Calculated properties

## BeZn2S3 [P3m1], (11-20) surface, 5.5 Å thick film
HSE06@PBE results
theoretical smallest direct gap: 3.769 eV

## fcc titanium, (111) surface, 14.2 Å thick film
DFT (LDA) results
theoretical band gap: 0.00 eV
lab value: bulk Ti (P63/mmc): band gap 0 eV (a metal, no gap)

## In5AlN4AsP [Cm]
SCAN results
remark: doubtful: it includes the strain energy of another functional's geometry
formation energy: -0.19 eV/atom

## Au2AgSn3 [P-6m2]
DFT-PBEsol results
volume: 22.5 Å³/atom

## L10 NiFe [P4/mmm], (110) surface, 3.5 Å film
DFT-PBEsol results
magnetic moment: 1.76 μB/atom

## L21 TiRu2Al, (110) surface, 8.5 Å thick film
DFT-PBE results
remark: doubtful: it includes the strain energy of another functional's geometry
surface energy: 2.41 J/m2

## ZrO2 [Pca21], (100) surface, 8.0 Å film
DFT-PBE results
remark: doubtful: the cells may differ in a second way, such as a distortion that only some of them made, so their differences needn't come from the stated change
electron affinity: 3.40 eV
lab value: ZrO2 (phase not stated): electron affinity 2.4 eV

## PtFe [R-3m]
DFT-PBE results
density of states within about 0.4 eV of the Fermi level: 0.919 states/eV per atom
spin polarisation near the Fermi level: -56.55 %
largest spin moment on one atom: 2.944 μB
lab value: PtFe (chemically ordered): ordered moment 2.8 μB (for Fe, neutron diffraction)